compound & symmetry & case & functional & remark & result & measured \\
\hline
rhombohedral Zr3N2 & R-3c & neutral B at an interstitial site, 30-atom cell & r2SCAN & - & maximum change in position of a host atom 0.137 Å & - \\
rhombohedral CsRbHCl(11-20) slab & R3m & 9.1 Å film & r2SCAN & - & surface energy per unit area 0.2 J/m2 & - \\
SrTa2O6 & - & (010) film, about 8 Å thick (on the ordered crystal's own axes), with V for the outermost Ta & HSE06 & - & theoretical lowest direct band-gap energy E_dir 4.111 eV & - \\
hexagonal ScPt2Sn & P63/mmc & substitutional Ga impurity at the Sn site, 1 in 8 & OFR2 & - & DOS near EF (about ±0.4 eV) 0.440 states/eV per atom & - \\
orthorhombic Si8C7Ge & Pmm2 & substitutional N impurity at the C site (site 2 of 5), 1 in 14 & r2SCAN-L & - & DOS near EF (about ±0.4 eV) 0.103 states/eV per atom & - \\
tetragonal PtPd9Zn2 & P4/mmm & substitutional Ag impurity at the Pd site (site 1 of 4), 1 in 36 & r2SCAN+SOC & doubtful: it includes the strain energy of another functional's geometry & ΔE_sub 0.1 eV & - \\
tetragonal MoFe2Pt3(110) slab & P4/mmm & 3.8 Å film & HSEsol & - & work function Φ 5.0 eV & - \\
orthorhombic Pb4S3Se(100) slab & Pmmn & 8.4 Å film & HSE06 & - & theoretical band gap 1.8 eV & - \\
fergusonite YNbO4 & C2/c & La substituting for Nb, 1 in 4 & TASK & - & net spin magnetic moment per cell 2 μB; largest on-site spin moment 0.459 μB & - \\
tetragonal Ag8Al(100) slab & I4/mmm & 4.3 Å film & r2SCAN+D4 & doubtful: it includes the strain energy of another functional's geometry & surface energy per unit area 1.3 J/m2 & - \\
MgAgSn & F-43m & - & PBEsol & - & formation energy per atom -0.2 eV atom⁻¹ & - \\
TiPd2Au4 & C2/m & - & PBEsol & - & theoretical band gap 0.0 eV & - \\
cubic ZrNbCo4 & F-43m & neutral missing Nb atom, 24-atom cell, from the pure elements & r2SCAN & - & formation energy 1.1 eV & - \\
monoclinic SnGe3SeSTe2 & Pm & - & r2SCAN & - & harmonic mean of the directional hole effective masses 0.053 mₑ & - \\
orthorhombic barium titanate & - & - & r2SCAN & - & theoretical largest eigenvalue gap in the neighborhood of the Fermi level 2.647 eV; theoretical gap between the highest occupied and lowest unoccupied levels 2.647 eV & BaTiO3 (tetragonal, P4mm): band gap 3.3 eV \\
Ba2CuBiO6 & I4/mmm & neutral Cu vacancy, 40-atom cell & rMS-RPBEl & doubtful: the moment doesn't fit the electron count, so bands are partly filled on this k-mesh & theoretical gap between the highest occupied and lowest unoccupied levels 0.000 eV & - \\
low-pressure magnesium boron nitride & - & substitutional Nb impurity at the Mg site (3-fold site), 1 in 24 & r2SCAN+rVV10 & doubtful: the moment doesn't fit the electron count, so bands are partly filled on this k-mesh & theoretical largest eigenvalue gap in the neighborhood of the Fermi level 1.353 eV; theoretical gap between the highest occupied and lowest unoccupied levels 0.000 eV & - \\
beta-silicon nitride & - & substitutional Cd impurity at the Si site, 1 in 18 & PBEsol & - & ΔE_sub 8.3 eV & - \\
In2AlAsSb2 & I-4m2 & - & HSE06 & - & lattice parameter along the a axis 4.435 Å; lattice parameter c 18.82 Å; calculated density 5.158 g cm⁻³; mean nearest-neighbour distance 2.675 Å; min. internuclear distance 2.672 Å & - \\
hexagonal La3Pd2NiSn3 & P-62m & - & SevenNet-0 (machine-learned potential) & without LO-TO splitting & maximum zone-center phonon frequency (no LO-TO splitting) 166 cm^-1 & - \\
monoclinic ZrTiSn2S8 & P2/m & substitutional Te impurity at the S site (next to 2 Sn and 1 Zr), 1 in 16 & r2SCAN+D3(BJ) & - & ΔE_sub 1.1 eV & - \\
Ca3CoMnO6 & R-3c & - & r2SCAN+rVV10 & - & largest on-site spin moment 2.642 μB & - \\
Heusler Ni2MnIn(110) slab & - & 8.4 Å film & PBEsol & - & DOS near EF (about ±0.2 eV) 0.684 states/eV per atom; spin polarisation in the vicinity of the Fermi level -18.63 %; largest on-site spin moment 3.725 μB & - \\
Mg2TaN3 & C2/c & - & DD-PBE0 & - & theoretical largest eigenvalue gap in the neighborhood of the Fermi level 2.836 eV; theoretical gap between the highest occupied and lowest unoccupied levels 2.836 eV & - \\